DFT results

When one V atom on a substrate-free 1T-SnS2 single layer with an isolated S vacancy in the upper atomic plane of S (landing site when arriving from above, periodic 47-atom sheet) is calculated with r2SCAN+rVV10, the highest occupied level relative to vacuum on the atom side is -6.20 eV and the lowest unoccupied eigenvalue aligned to the electrostatic vacuum potential on the atom's side is -5.20 eV.